Computed values

Compound	Space group	Method	Calculated bandgap [eV]	lab value
hexagonal AlTe	P6₃/mmc	DD-RSH-CAM with spin-orbit coupling	1.23	-
monoclinic AgLiSiS₃	P2₁/c	HSE	3.43	-
Ni19OsO20	P-1	r²SCAN+U	0.00	-
monoclinic Ga₃BN₄	Cm	HSE	3.67	-
tetragonal SnCaAs	P4/nmm	r²SCAN+rVV10	0.00	-
LaPd3S4	Pm-3n	r²SCAN	0.00	-
anorpiment (As₂S₃)	-	DD-RSH-CAM with spin-orbit coupling	3.03	As2S3 (amorphous, glass): band gap = 2.5 eV
tetragonal Al₂CuPS₂	I-4m2	HSE	2.27	-
orthorhombic Ga₂InN₃	Cmc2₁	HSEsol	2.27	-
trigonal B₄O₃N₂	P31m	r²SCAN	4.51	-
monoclinic Ga₃InCs₄Se₈	Cc	r²SCAN	2.25	-
orthorhombic Al₂Se₃	Imm2	HSE	2.45	Al2Se3 (wurtzite, P63mc): band gap = 3.1 eV (298 K)
cubic Sn₃Mg₅P₆Te₂	I-43m	r²SCAN+rVV10	1.42	-
PdTiCl6	I212121	r²SCAN	1.35	-
Ni4Zn3Sn	Pmmn	r²SCAN	0.00	-
rhombohedral Cd₃OHBrCl₄	R-3m	HSE06+D3	2.19	-
α-Li₂O	-	r²SCAN	5.77	band gap = 8.0 eV (single crystal)
tetragonal PbLi₂SiO₄	I-42m	HSE	4.43	-
tetragonal ScBa₂₆O₂₆N	I4mm	r²SCAN0	3.23	-
SnB4O7	P2/c	HSE	4.14	-
trigonal TlIn₂B₃O₉	P-3c1	evGW0	4.42	-
monoclinic MgB₂F₈	C2/m	HSE	10.90	-
Tl2InCr2HfSe8	C2/m	r²SCAN	0.00	-
orthorhombic AgHIF	Cmc2₁	HSE	2.96	-